DFT results

formula	case	method	remark	calculated first moment of the second-lowest in-gap impurity band, measured from the VBM [eV]	calculated bottom of the second-lowest impurity band in the gap above the valence band edge [eV]	calculated top of the second-lowest impurity band in the gap above the valence band edge [eV]	filled fraction of the second-lowest in-gap dopant band [%]	Ge projection of the second impurity band up from the bottom of the gap [%]	Ge-neighbor fraction of the second-lowest IB in the gap [%]
MgZnO2 (Pmc21) with 6.25% of the Zn sites occupied by Ge (1.3×10²¹ cm⁻³)	ordered alloy, neutral dopants (periodic supercell), pristine r2SCAN lattice, site symmetry Cs, spin-orbit coupling excluded	TASK on r2SCAN geometries	not checked against measurements; another form is close in energy, and other methods may prefer it	1.67	1.58	1.71	100	26	51